Computed values

| formula | space group | system | theory | remark | result |
|---|---|---|---|---|---|
| Mn$_2$TiS$_6$(0001) | P-3m1 | S termination above Mn, S and S, from the bulk band edges | HSE | - | ionization energy 6.03 eV |
| wurtzite GaN | - | pair made of a P substitutional on N and a Sc substitutional on Ga | HSE | P_N–Sc_Ga(+6) can rearrange into a lower defect; P_N–Sc_Ga(+6) may not be converged | binding energy (positive if they attract) (Fermi level at the valence band's top) 0.23 eV |
| In$_2$TeO$_6$ | P321 | Te self-interstitial | r²SCAN with HSE06 band edges | further charges may be stable | zero phonon line (electron capture at charge +6) 2.11 eV; relaxation energy (electron capture at charge +6) 0.80 eV; mean phonon energy (electron capture at charge +6) 36 meV; lower bound on the Huang Rhys factor (electron capture at charge +6) 22.0; classical barrier to nonradiative capture (electron capture at charge +6) 0.54 eV; emission peak if radiative (electron capture at charge +6) 1.31 eV |
| BiSbTe$_3$ | P2/m | Cr substitutional on Bi, at the chemical potential limit most favorable to the defect | r²SCAN+rVV10 with HSE06 band edges | - | formation energy with Fermi level in mid gap 0.42 eV |
| β-SrNH | - | Si substitutional on N | HSE | further charges may be stable | transition level above valence band (+3/+1) 1.71 eV; transition level below conduction band (+3/+1) 1.46 eV; transition level above valence band (+1/-1) 1.72 eV; transition level below conduction band (+1/-1) 1.45 eV |
| Ruddlesden–Popper NaNdTiO$_4$ | P4/nmm | Na on the Nd site, at the chemical potential limit most favorable to the defect | r²SCAN with HSE06 band edges | The perfect crystal gains by a distortion that a defect or a carrier set off in another calculation, so it is probably unstable at 0 K, and these numbers are for the undistorted form | formation energy with Fermi level at valence band top (charge 0) 3.80 eV; formation energy with Fermi level at valence band top (charge -1) 4.05 eV; formation energy with Fermi level at valence band top (charge -2) 5.35 eV |
| orthorhombic MgGeN2 | Pna21 | interstitial H, in the growth that favours it most | r²SCAN with HSE06 band edges | - | formation energy with Fermi level in mid gap 1.40 eV |
| AgPO3 | P21/c | interstitial Li | DD-RSH-CAM | further charges may be stable | transition level above valence band (+1/0) 5.44 eV; transition level below conduction band (+1/0) 0.55 eV |
| MgO | Fm-3m | pair made of a B substitutional on Mg and a Ti substitutional on Mg | PBE0 | B_Mg–Ti_Mg(-2) has rearranged away from the named sites; the host may rearrange around B_Mg–Ti_Mg(-2); some electrons of B_Mg–Ti_Mg(-2) may be the host's own; B_Mg–Ti_Mg can rearrange into a lower defect; some electrons of B_Mg(-2) may be the host's own | binding energy (positive if they attract) (B_Mg(-2) + Ti_Mg(0) → B_Mg–Ti_Mg(-2)) 1.27 eV |
| GaAlN2 | I-42d | (101) surface, ending in half a plane of N over Ga | r²SCAN | - | surface energy 3.66 J/m2 |
| Pb(OH)Cl | C2/m | H vacancy | r²SCAN+rVV10 with HSE06 band edges | further charges may be stable | emission width at 300 K (electron capture at charge 0) 0.57 eV |
| InAlN2 | Pna21 | interstitial Al | r²SCAN with HSE06 band edges | further charges may be stable | zero phonon line (hole capture at charge +2) 2.34 eV; relaxation energy (hole capture at charge +2) 0.88 eV; emission peak if radiative (hole capture at charge +2) 1.46 eV; emission width at 300 K (hole capture at charge +2) 0.57 eV |
| SrAu$_2$SnS$_4$(010) | I222 | AuS$_2$ termination above SrSn | r²SCAN+rVV10 | - | outer atoms move out from slab middle (S) -0.01 Å; outer atoms move out from slab middle (Au) 0.02 Å |
| 3C-SiC | F-43m | Nb substitutional on Si | HSE | further charges may be stable | transition level below conduction band (+1/0) 0.04 eV |
| ordered In$_{1.5}$Ga$_{0.5}$O$_3$ | R-3 | neutral In vacancy, In-rich | r²SCAN | - | defect formation energy 8.45 eV |
| ordered Mg$_{0.4}$Cd$_{0.6}$Se | I-4m2 | F substitutional on Se, Wyckoff position 4f (0, 0.5, 0.65) | r²SCAN+rVV10 with HSE06 band edges | further charges may be stable | transition level above valence band (+1/-1) 1.85 eV; transition level below conduction band (+1/-1) 0.40 eV |